Calculated properties

1. OsAl (Pm3̄m), interstitial Br (Brᵢ), at 1 bar Br₂, assuming no compound formation: DFT-r2SCAN (remark: not checked against measurements; the small cell strains the interstitial, raising its energy) log10 of the solubility in Br atoms per host atom (100 °C) -117.8, log10 of the solubility in Br atoms per host atom (400 °C) -67.5, log10 of the solubility in Br atoms per host atom (800 °C) -44.2
2. W (Pm3̄n), Br bound to a monovacancy, minimum-energy W site, vacancies in thermal equilibrium, HBr and H₂ each at 1 bar, with no compound allowed to form: RPBE on rescaled r2SCAN geometries (remark: not checked against measurements) log10 of the solubility in Br atoms per host atom (100 °C) -81.2, log10 of the solubility in Br atoms per host atom (400 °C) -47.1, log10 of the solubility in Br atoms per host atom (800 °C) -31.2